Calculated properties

Compound & Symmetry & Case & Theory & Remark & Result \\
\hline
TlNiGaF$_6$ (11$\bar{2}$0) & P312 & d$_{slab}$ = 5.2 Å & hybrid DFT (HSE06) & - & net moment 0.22 μB/atom \\
SrZn$_3$Ga$_2$ & P6/mmm & neutral O$_{\mathrm{i}}$ center, 36-atom supercell, referenced to the pure elements & DFT (LDA) & doubtful: it includes the strain energy of another functional's geometry & defect formation energy -3.80 eV \\
LaYRuPd & F-43m & (110) surface, 4.9 Å film & DFT-PBEsol & - & surface energy 0.95 J/m2 \\
In$_5$Al$_2$As$_7$ & P1 & - & DFT (r2SCAN) & - & lattice constant a 4.227 Å; lattice constant b 7.319 Å; lattice constant c 12.68 Å \\
HfMn$_8$Al$_3$ & P3m1 & In$_{\mathrm{Al}}$ center (next to 3 Al, 1 Hf and 12 Mn), 1 out of 9 & r2SCAN+rVV10 & doubtful: the cells may be in different spin or electronic states, so their differences needn't come from the stated change & substitution energy 5.15 eV \\
CrPt & P4/mmm & (101) surface, 6.5 Å film & DFT-PBEsol & not the ground state; doubtful & theoretical band gap 0.00 eV \\
Sn$_6$GeSi$_5$ & Pm & Sb$_{\mathrm{Si}}$ center (site 3 of 5), 1 out of 10 & optB88-vdW & - & density of states within about 0.4 eV of the Fermi level 0.169 states/eV per atom \\
Al$_3$As$_2$Sb (10$\bar{1}$0) & P6$_3$mc & d$_{slab}$ = 10.7 Å & DFT-PBEsol & - & surface energy 0.59 J/m2 \\